Calculated properties

compound	system	method	smallest eigenvalue of the on-site force-constant matrix of K [eV/Å²]	middle eigenvalue of the on-site force-constant matrix of K [eV/Å²]	on-site spring constant k_max of potassium in the direction of greatest stiffness [eV/Å²]
wurtzite AlN	point defect K_Al, charge -2	DFT (PBEsol)	10.8	10.8	11.0